Simulation summary

compound  system  functional  remark  hafnium 4f7/2 core-electron binding energy shift (ΔCEBE) from the same level in the substrate [eV]
pristine (-111) facet of m-HfO2  surface Hf atom (bonded to 6 O, and to O of the adsorbate; 1.4 Å below the adsorbate-free surface's top heavy atom; one of 3 alike) beside intact adsorbed dicobalt hexacarbonyl tert-butylacetylene, adsorbate coverage of 0.76 per nm²  PBEsol ΔSCF on r2SCAN+rVV10 geometries  its lab check passed, but had no case like this; at best metastable, as a reacted form is lower; less sure, as electrons probably drifted into a level that the hole pulls down; less sure for a transition metal in a compound  0.09